First-principles data

m-hafnia, W_Hf–Sn_Hf, charge +1, spin 1/2, about C1 symmetry, nucleus: O with 1 W at 1.93 Å and 2 Hf at 2.17 Å, 1.93 Å from the atom with the most spin
functional: PBEsol on HSE06 geometries
remark: the sign means little, as η is near 1
¹⁷O CQ: 2.35 MHz

Na-substituted CdTe (F-43m, 6.25% Na occupancy on the Cd site, 9.0×10²⁰ cm⁻³), periodically repeated neutral impurity, at the pure host's r2SCAN+rVV10 lattice constants, SOC not included
functional: HSE06 on r2SCAN geometries
remark: not checked against measurements
free holes per dopant: 1
calculated intrinsic band gap of the host material: 1.541 eV

Al3Zr (I4/mmm), free-standing 1.08 nm thick (001) film, D023 structure, 7 atomic layers, both faces Al-terminated and cut 2.14 Å above the next Al/Zr layer
functional: PBEsol + non-self-consistent spin-orbit coupling on rescaled r2SCAN geometries
density of states at the Fermi level: 0.513 states/(eV atom)

trigonal tellurium (P3121, trigonal), Br_Te defect, μi = μi(pure element) for every species
functional: HSE06
remark: an unsure finite-size correction; not checked against measurements
midgap formation energy: 0.16 eV

C substituting for O, with H added, near the a-HfO2/a-InGaZn4O7 interface, 3.7 Å deep in a-InGaZn4O7, measured from interface 1
functional: HSE06
remark: one site in one model; a nearby site is lower; a lower state of another sort isn't counted; includes a wider rearrangement of the stack; the passivant doesn't stay bonded at the defect; an unsure charge correction; not checked against measurements
E_bind (> 0 if bound) relative to interstitial H 5.8 Å into amorphous InGaZn4O7, EF at VBM (a-InGaZn4O7): 0.69 eV

O vacancy capturing one H in amorphous In-W-O (In:W = 14:1), average over sites
functional: DD-PBE0 + transition-state theory with r2SCAN prefactors
remark: a learned potential made the glass; not checked against measurements; only 4 of 12 sites gave a value; in r2SCAN it would probably ionise first at some sites
log10 of the lowest-barrier hop's rate per second (charge +1, the O about the H rearrange, at 100 °C): 6.8
log10 of the lowest-barrier hop's rate per second (charge +1, the O about the H rearrange, at 250 °C): 8.6
log10 of the lowest-barrier hop's rate per second (charge +1, the O about the H rearrange, at 400 °C): 9.6

T-phase (P42/nmc) Hf0.5Zr0.5O2 (112) film with 8 layers of metal ions and vacuum on both sides, Miller indices referred to a 3.6 × 3.6 × 5.2 Å cell, alternating Hf and Zr planes, 5 H2O adsorbed per 37 Å² cell on each surface
functional: PBEsol on r2SCAN+rVV10 geometries
remark: not checked against measurements; it may have no barrier to the lower form; only metastable
ΔE vs. bulk m-phase (P21/c) and free H2O at 0 K: -143.5 meV per cation

the aqueous equilibrium [Fe(C3H4N2)2(H2O)4]³⁺ ⇌ [Fe(C3H4N2)2(OH)(H2O)3]²⁺ + H⁺, ligand, in any protonation state: pyrazole
functional: LC-ωPBE-D3(BJ)/SMD//B3LYP-D4 with no outer waters and a literature proton hydration energy
remark: the same calculation in ωB97M-V/SMD missed its lab check; the method's mean absolute error on like measurements is 4.1 log units
−log₁₀ Ka (T = 25 °C): -4.8